Task: estimate the HISS result for a Si dangling bond (backed by three O) near the interface of SiO2 on Si(110) (4.3 Å into the amorphous SiO2 from interface 2, total charge 0, reaction: Si-H + H′2 → Si-H′ + HH′) (remark: one path at one site in one model; the same calculation in HSE06 missed its lab check).
Answer: energy of the final state relative to the initial state -0.09 eV